DFT results

* amorphous In-Ga-O with In:Ga = 1:5, metal with a share of the trapped electrons at interstitial H (charge -1; with two electrons trapped on metals): LAK ΔSCF on r²SCAN geometries (remark: not checked against measurements; a learned potential made the glass; without the cell's charged background, about 0.2 eV higher per unit of positive charge; some sites may ionize in a larger cell; some sites aren't minima in HSE06; most sites include a lasting rearrangement of the glass; most sites are probably less stable than at charge +1) core-level Ga 2p binding-energy shift (relative to its element's mean in the defect-free film, mean over 35 sites where that is Ga) -0.54 eV, core-level Ga 2p binding-energy shift (relative to its element's mean in the defect-free film, lowest of 35 sites where that is Ga) -1.42 eV, core-level Ga 2p binding-energy shift (relative to its element's mean in the defect-free film, highest of 35 sites where that is Ga) -0.06 eV, core-level Ga 2p binding-energy shift (relative to its element's mean in the defect-free film, mean over the 32 sites where it's bonded to 3 O) -0.56 eV, core-level Ga 2p binding-energy shift (relative to its element's mean in the defect-free film, mean over the 3 sites where it's bonded to 4 O) -0.37 eV